* Al1 Te1 in Fm-3m, #225, +1.5% [001] uniaxial strain: DFT-r2SCAN (remark: without LO-TO splitting) highest phonon wavenumber at q = 0 (without LO–TO splitting) 134 cm^-1
* enargite (Cu3AsS4), +1% biaxial (100) strain at constant perpendicular cell length: DFT-r2SCAN (remark: without LO-TO splitting) highest phonon wavenumber at q = 0 (without LO–TO splitting) 337 cm^-1
* Ba2 La1 O6 Ta1 in R-3, #148, -3% biaxial (0001) strain at constant perpendicular cell length: DFT-r2SCAN (remark: without LO-TO splitting) highest phonon wavenumber at q = 0 (without LO–TO splitting) 846 cm^-1
* Al1 Pt1 Ru1 Zn1 in F-43m, #216: DFT-r2SCAN (remark: without LO-TO splitting) highest phonon wavenumber at q = 0 (without LO–TO splitting) 304 cm^-1